* amorphous SiO2 with 4.1 OH per nm², surface O atom (bonded to Si, and to Sn of the adsorbate; 0.3 Å below the adsorbate-free surface's top heavy atom; one of 2 alike) beside the adsorbed product of the step O-H* + O-SnBr3* → (O)2SnBr2* + HBr (earlier: SnBr4 binds at O-H and loses Br as HBr), coverage 0.69 per nm²: r2SCAN+rVV10 (remark: one small patch, and a learned potential made the glass; the surface is metastable, as it has a lower form; the product may have lower forms) d(O–Si) 1.62 Å, substrate–adsorbate bond distance d(O–Sn) 1.95 Å